Simulation summary

HSE06 + transition-state theory with a kT/h prefactor predicts that a regular arsenic-arsenic bond near the interface of Al2O3 with the arsenic-terminated (001) face of In0.5Ga0.5As (1.2 Å into the In0.5Ga0.5As from interface 2, the lower As-terminated (001) face of In0.5Ga0.5As against Al2O3, total charge +1, reaction: among the atoms of As-H-As, a step that breaks As-As and As-H and forms As-As and O-H) (remark: one path at one site in one model; a more direct path may be much lower; more than one step, with one saddle converged; not checked against measurements) has an order of magnitude, log10(k/s⁻¹), of the forward rate with zero-point vibrational energy correction at 125 °C of -9.4, an order of magnitude, log10(k/s⁻¹), of the forward rate with zero-point vibrational energy correction at 400 °C of -0.1, a log10 of the backward rate constant in s⁻¹, including ZPE correction, at 125 °C of 5.7 and a log10 of the backward rate constant in s⁻¹, including ZPE correction, at 400 °C of 8.9. rev-vdW-DF2 predicts that the surface step AlI* + H* → Al* + HI* on the Al/Ir-terminated IrAl(110) surface (remark: this method puts whole depositions too far uphill) has a surface reaction energy ΔE, each adsorbate in its own cell of 2.03 eV.